DFT results

the reaction CCHCC* → CHC* + C2* on Ir(100) was studied in harmonic transition-state theory on rev-vdW-DF2 (remark: this method missed its lab check on barriers), where its log10(k_f/s⁻¹) at 200 °C equals -1.6, its log10(k_f/s⁻¹) at 300 °C equals 1.1, its log10(k_f/s⁻¹) at 400 °C equals 2.9 and its log10 of the backward rate constant in site⁻¹ s⁻¹ at 300 °C and unit coverages equals 1.3. the vapor-phase exchange reaction of Ti(CH3)Cl3 with SiH3N(CH3)2 yielding Ti(N(CH3)2)Cl3 and SiH3CH3 was studied in ωB97X-D3(BJ), where its entropy of the singlet transition state relative to the separated reactants at 298 K and 1 bar equals -226.1 J/(mol K) and its change in zero-point energy on going from the free reactants to the singlet transition state equals 15.9 kJ mol⁻¹. Ag at the In position in cubic InP (F-43m) (total spin moment of 1 μB in the -1 charge state and 0 μB in the -2 charge state) was studied in r2SCAN, where its total mass-weighted distortion ΔQ (-1/-2) equals 2.07 amu^½ Å and its largest atomic displacement between the -1 and -2 charge states equals 0.07 angstrom. Within HSE06 on r²SCAN+rVV10 geometries, the polar o-phase of Hf0.5Zr0.5O2 (Pca2₁) ((101)-oriented film at +1% epitaxial strain, biaxial, one Hf16Zr16O64 special quasirandom structure, uniform switching through the t-phase) is found to have a theoretical energy band gap (at the transition state) of 5.97 eV. The band of the Si-O stretch of OH bonded to Si (the lower in wavenumber of 2 such; one mode per cell) at the reacting site after the step Mg-O-H* + Hf(NMe2)4 → Mg-O-Hf(NMe2)3* + HNMe2 (earlier: MgCp2 binds at O-H and loses Cp as CpH, then H2O replaces the grafted group's Cp with OH, releasing CpH) on alpha-cristobalite SiO2 (101) surface carrying 4.9 × 10¹⁴ single silanols/cm² (lateral cell size 1.6 nm²) was studied in PBEsol (remark: such values missed their lab check in r2SCAN+rVV10; the product may have lower forms), where its vibrational frequency in the harmonic approximation equals 898 cm^-1. N on Si's site near the interface of SiO2 on Si(001) (model 3) (3.9 Å from interface 1 on the Si side) was studied in HSE06 (remark: one site in one model; one charge is only metastable; this method missed its lab check), where its trap energy E_T − E_V for the +1/0 transition, referenced to the Si valence band equals -0.03 eV. The complex formed by Mn at the Ga position and interstitial F in wurtzite GaN (P63mc) (charge +2, spin 1/2, about Cs symmetry, nucleus: N with 1 Mn at 1.56 Å and 1 Ga at 2.03 Å, 1.56 Å from the atom with the most spin) was studied in r²SCAN on HSE06 geometries (remark: may be spin-contaminated), where its ¹⁴N nuclear quadrupole coupling constant equals 4.05 MHz and its site spin magnetisation (Voronoi-cell integration) equals -0.309 electrons. Ir on Si's site in β-Si3N4 (P63/m) (charge -2, spin 1/2, about C1 symmetry, nucleus: Ir with 5 N at 2.01 to 2.43 Å, part of the defect and with the most spin) was studied in PBEsol on HSE06 geometries (remark: transition-metal guests' couplings missed their lab check; the ground state is unsure; much of the isotropic part may be the PAW potential's error; the PAW potential made test molecules' isotropic parts too large; the orbital term is left out, and may be large; the isotropic part lacks core polarization), where its isotropic ¹⁹³Ir hyperfine coupling a equals 24.2 MHz. Within ωB97M-V//ωB97X-D3(BJ), the gas-phase ligand exchange BHBr2 + AlH3 → BH2Br + AlH2Br (remark: not checked against measurements) is found to have a reaction enthalpy ΔH_r (298 K) of -85.2 kJ mol⁻¹, a reaction Gibbs energy Δ_rG at 100 °C and 1 bar of -89.7 kJ mol⁻¹, a reaction Gibbs energy Δ_rG at 200 °C and 1 bar of -90.9 kJ mol⁻¹, a reaction Gibbs energy Δ_rG at 300 °C and 1 bar of -92.1 kJ mol⁻¹ and a reaction Gibbs energy Δ_rG at 400 °C and 1 bar of -93.3 kJ mol⁻¹. Within r²SCAN on HSE06 geometries, Tc at the Al position in sapphire (Al2O3) (charge 0, spin 1, about C1 symmetry, nucleus: O with 3 Al at 1.82 to 1.96 Å and 1 Tc at 2.04 Å, 2.04 Å from the atom with the most spin) (remark: in a test radical the isotropic part was over 25% off the all-electron value) is found to have a ¹⁷O A_iso of -3.99 MHz and a ¹⁷O anisotropic hfi parameter (A∥ − a)/2 of -3.51 MHz. Within r²SCAN on r²SCAN+rVV10 geometries, a C atom (in C2H6S; bonded to 3 H and C) of reacted EtSH (bonded to the surface, from which H2S came loose) on zinc-blende ZnS(110) with 1 H2S per top Zn (⅓ dissociated into SH and H) (0.82 nm⁻² coverage) (remark: the surface is metastable, as it has a lower form; other products may be lower) is found to have a ground-state q_Bader(C) of 0.04 e, a Bader charge on C in the core-hole state, including the charge of the hole of -1.11 e and a Bader electrons gained by the adsorbate upon core-hole creation (overestimates the charge transfer) of 0.14. An O atom (bonded to 1 In and 2 Ga; 3.54 Å from the defect) at interstitial H (charge -1; as a hydroxyl; nearest metals Ga at 2.5 Å, In at 2.7 Å, Ga at 2.7 Å, Ga at 2.9 Å and Ga at 2.9 Å) in amorphous In-Ga-O with In:Ga = 1:5 was studied in HSE06 on r²SCAN geometries (remark: such values missed their lab check; a learned potential made the glass; metals trap two of the electrons, and in HSE06 such forms are almost never as stable as charge +1), where its ¹⁷O quadrupolar coupling constant C_Q equals 5.99 MHz. one Xe atom on free-standing monolayer h-BN with a 16-atom hole (four rings, fused as in pyrene) whose 10 rim atoms each carry one H (at the permeation transition state, relaxed defect with two inequivalent sides, one labeled upper) was studied in r²SCAN+rVV10, where its height above the mid-plane of the sheet equals 0.01 angstrom, its lateral offset from the center of the defect equals 0.53 angstrom, its Bader effective charge of Xe equals 0.03 e, its minimum Xe(guest)–H(sheet) distance equals 2.95 angstrom, its in-plane dilation Δr of the opening, as the mean displacement of the closest atoms away from the guest equals 0.01 angstrom and its maximal single-atom displacement in the host sheet equals 0.11 angstrom. gas-phase GeH4 activation by Ru(CO)4 through oxidative addition to yield RuH(GeH3)(CO)4 was studied in collision theory for hard spheres 5 Å across (remark: not checked against measurements; no saddle was found, and the real rate may be far lower; may be far slower at low pressure), where its log10 of an upper bound on the high-pressure-limit rate coefficient in cm³ molecule⁻¹ s⁻¹ at 100 °C equals -9.5, its log10 of an upper bound on the high-pressure-limit rate coefficient in cm³ molecule⁻¹ s⁻¹ at 200 °C equals -9.5, its log10 of an upper bound on the high-pressure-limit rate coefficient in cm³ molecule⁻¹ s⁻¹ at 300 °C equals -9.4 and its log10 of an upper bound on the high-pressure-limit rate coefficient in cm³ molecule⁻¹ s⁻¹ at 400 °C equals -9.4. Within r²SCAN+rVV10, polar orthorhombic Hf0.5Zr0.5O2 (space group Pca2_1) with 6.25% of the cations replaced by Al and 3.12% of the anions replaced by Cl (no applied stress, one SQS realization with cell contents Hf15Zr15Al2O62Cl2) is found to have an average Z*_Born(Al) of 3.29 e, an average Z*_Born(Hf) of 5.24 e, an average Z*_Born(Zr) of 5.28 e, an average Z*_Born(O) of -2.62 e and an average Z*_Born(Cl) of -1.12 e. Within PBEsol ΔSCF on r²SCAN+rVV10 geometries, a C atom (bonded to 2 H and C, and to 2 Ru of the surface) of intact adsorbed C2H2 on Ru(0001), with a full layer of H in fcc hollows (coverage 0.99 per nm²) (remark: not checked against measurements; at best metastable, as a reacted form is lower; a bond of the surface opens) is found to have a C 1s CLS (ref. C bonded to H and C in gaseous C2H2, work function of the adsorbate-free surface added) of -2.38 eV. The reaction AsH2C(CH3)3(g) → AsHC(CH3)3* + H* (dissociative adsorption) at the two atoms of one dimer (bare Ge and bare Ge) on otherwise Cl-covered Ge(001)-2×1 (2.56 nm² cell) was studied in r²SCAN+rVV10, where its change in activation energy on including ZPE, with the adsorbed state as the initial state equals -0.10 eV, its ZPE(TS) − ZPE(separated reactants) equals -0.07 eV, its ZPE shift of the initial-state adsorption energy (before reaction) equals 0.03 eV and its ΔZPE of reaction (separated reactants → product) equals 0.01 eV. The band of the bend of SiH bonded to Ge and two Si (2 modes per cell) at the reacting site after the step Si2H6(g) → Si2H5* + H* (at the two atoms of one dimer (bare Si and bare Ge)) on otherwise H-terminated Si(001)-2×1 (lateral cell size 2.4 nm²) was studied in rev-vdW-DF2 (remark: not checked against measurements; the product may have lower forms), where its absolute IR intensity A per cell (E-field perpendicular to the surface) equals 0.7 km/mol. Within LAK on r²SCAN geometries, an In atom (bonded to 5 O; 2.36 Å from the defect) at an O vacancy holding two H (charge +2; as one H on metal and a hydroxyl; the missing O was bonded to 3 In and 1 Zn; nearest metals In at 2.1 Å, In at 2.2 Å, Zn at 2.7 Å, In at 2.7 Å and Zn at 2.9 Å) in non-crystalline In–Ga–Zn oxide with [In]:[Ga]:[Zn] = 3:1:1 (remark: such values missed their lab check, which had only other elements; a learned potential made the glass) is found to have a ¹¹⁵In NQCC (C_Q) of -273 MHz. The Te recoil in Sb2Te3 (Bi2Te3-type, 3 Sb nearest neighbours, 140 atoms, 0 K, lattice fixed at r2SCAN+rVV10, PKA launched about 3° off [0001], 53° away from a bonded neighbour, passing 2.3 Å from the Te atom lying 3.8 Å ahead) was studied in r²SCAN molecular dynamics (remark: not checked against measurements; from the kinematics of one head-on collision with a free atom), where its kinematic threshold energy E_th of incident H ions for any lasting lattice damage equals 366 eV, its kinematic threshold energy E_th of incident He ions for any lasting lattice damage equals 96.6 eV, its kinematic threshold energy E_th of incident B ions for any lasting lattice damage equals 39.6 eV, its kinematic threshold energy E_th of incident F ions for any lasting lattice damage equals 25.3 eV, its kinematic threshold energy E_th of incident Ar ions for any lasting lattice damage equals 15.7 eV and its kinematic threshold energy E_th of incident As ions for any lasting lattice damage equals 12.2 eV. hexafluoroacetylacetone (enol) adsorbed on a free monolayer of WS2 (intact molecule, surface coverage 0.72 nm^-2) was studied in r²SCAN+rVV10, where its q_ads (Bader, net) equals -0.05 e and its VL shift upon adsorption equals 0.03 eV. A Zn atom (bonded to 4 O; 3.91 Å from the defect) at an O vacancy holding one H (charge +1; as H on metal; the missing O was bonded to 4 Zn; nearest metals Zn at 1.8 Å, Zn at 1.9 Å, Zn at 2.6 Å, Zn at 2.7 Å and Zn at 3.1 Å) in amorphous Ga-Zn-O with Ga:Zn = 1:5 was studied in HSE06 on r²SCAN geometries (remark: such values missed their lab check; a learned potential made the glass), where its ⁶⁷Zn C_Q equals -49.0 MHz. Within r2SCAN, interstitial Ar in RhSi (Pnma) (ground-state site, kick-out geometry with Ar on the Si site, Ar neighbors: 4 Rh and 3 Si, matrix Si shifted off-lattice) is found to have a net Bader charge of argon of -0.13 e and an Ar Bader volume of 13.9 Å^3. Within HSE06 on r²SCAN+rVV10 geometries, polar orthorhombic HfO2 (space group 29) with cation-site Er at 6.25% and compensating O vacancies on 1.56% of the O sublattice (in-plane cell vectors of the polar phase's (111) plane scaled by +2% biaxial strain, own orientation of lowest energy, one special quasi-random Hf30Er2O63 cell) (remark: not checked against measurements; 4f levels left out) is found to have a theoretical energy band gap (counting any defect levels) of 5.03 eV. the dissociation of adsorbed Co(CO)4 into adsorbed Co(CO)3 and CO on the Al/Co-terminated CoAl(110) surface bearing 4.4 H atoms per nm² (simulation cell of 0.91 nm² in the surface plane) was studied in harmonic transition-state theory on optB88-vdW//rev-vdW-DF2 (remark: the same calculation in rev-vdW-DF2 missed its lab check on clean surfaces' barriers; it may split as it lands; may be too fast, as any rise to the separated fragments isn't counted), where its log10(k_f/s⁻¹) at 200 °C equals 12.3, its log10(k_f/s⁻¹) at 300 °C equals 12.4 and its log10(k_f/s⁻¹) at 400 °C equals 12.4. Zr on Hf's site next to interstitial O in HfO2 (Pca21) (charge 0, at a 3-fold site of O, C1 symmetry, atom: the defect's O, with 1 O, 3 Hf and 1 Zr as neighbours) was studied in r2SCAN, where its on-site force constant along the stiffest axis (all other atoms fixed) equals 34.3 eV/Å², its middle eigenvalue of the on-site force-constant matrix with all other atoms held fixed equals 15.3 eV/Å² and its lowest eigenvalue of the single-atom Hessian (all other atoms frozen) equals 5.36 eV/Å². α-PbO2-type TiO2 with 3 P and 1 Li both substituting for Ti per 16 formula units (stress-free, lowest-energy arrangement identified) was studied in PBEsol (remark: the same calculation in r2SCAN+rVV10 missed its lab check; the rutile cell can't hold a distortion that may lower it; the α-PbO2-type cell is partly reconstructed; these methods wrongly put other TiO2 phases below rutile; the α-PbO2-type cell's phonons weren't tested), where its ΔE_tot w.r.t. the rutile-type phase equals -14.6 meV per formula unit. Within optB88-vdW//rev-vdW-DF2, Al(N(CH3)2)3 adsorbed on Al-terminated RuAl(100) precovered with 1.9 (EtCp) per nm² (simulation cell of 1.61 nm² in the surface plane) (remark: the layer has a lower arrangement that the search missed; the search may have missed a lower arrangement of the layer; a rough estimate, and no saddle) is found to have a penetration barrier through the adlayer, relative to the gas-phase molecule of 0.12 eV. Within PW6B95-D3(BJ)//ωB97X-D3(BJ), the gas-phase ligand exchange BBr3 + Al(C2H5)3 → BBr2CH2CH3 + Al(C2H5)2Br (remark: not checked against measurements) is found to have a reaction enthalpy ΔH_r (298 K) of -137.7 kJ mol⁻¹. the reaction CH2CH* → CH2C* + H* on Al/Cu-terminated θ-CuAl2(101) was studied in harmonic transition-state theory on rev-vdW-DF2 (remark: this method missed its lab check on barriers; the surface itself rearranges), where its log10(k_f/s⁻¹) at 200 °C equals -1.9, its log10(k_f/s⁻¹) at 300 °C equals 0.7, its log10(k_f/s⁻¹) at 400 °C equals 2.6 and its log10 of the backward rate constant in site⁻¹ s⁻¹ at 300 °C and unit coverages equals 4.4. Cr at the In position in bixbyite In2O3 (charge +2, spin 1/2, on the In site with 6 O at a mean 2.19 Å, about C2 symmetry, nucleus: In with 6 O at 2.10 to 2.47 Å, 3.46 Å from the atom with the most spin, mean of 2 alike) was studied in HSE06, where its indium-115 quadrupole coupling constant eQV_zz/h equals -107 MHz, its asymmetry parameter η equals 0.69, its site spin magnetisation (Voronoi-cell integration) equals 0.002 electrons, its N_s↑ − N_s↓ in the atom's PAW sphere equals 0.002 electrons, its site-projected net spin of p character (PAW sphere) equals 0.001 electrons and its atomic d spin population ρ_d (PAW sphere) equals -0.001 electrons. B at the Ga position in α-Ga2O3 (R-3c) (defect charge +4, B relaxes away from the ideal site) was studied in r2SCAN (remark: rough, as an atom is too loosely held to be harmonic), where its radial force constant for the 6th shortest B–O contact (counting O atoms neighbouring B or its unrelaxed site) equals 1.8 eV/Å².